crystal & case & theory & remark & +1/0 trap level above the valence band edge of 4H-SiC [eV] \\
\hline
near-interface Si dangling-bond defect (three C neighbors) in the polar-face SiO$_2$/4H-SiC stack after substitution of Sb for the undercoordinated atom & 0.8 Å into the 4H-SiC from interface 1, the Si face, (0001), of 4H-SiC against SiO2 & TASK & one site in one model; the same calculation in HSE06 missed its lab check & 0.00 \\